Simulation summary

r2SCAN+rVV10 gives a surface Cu atom (bonded to 9 Cu, and to Ge of the adsorbate; level with the adsorbate-free surface's top heavy atom; one of 3 alike) beside reacted GeCl2 (split into Ge (on Cu) and 2 × Cl (on Cu)) on bare Cu(111) (coverage 1.14 per nm²) (remark: other products may be lower) a shortest bond length Cu-Cu of 2.47 Å, a longest bond length Cu-Cu of 2.62 Å and a bond length Cu-Ge (to the adsorbate) of 2.36 Å.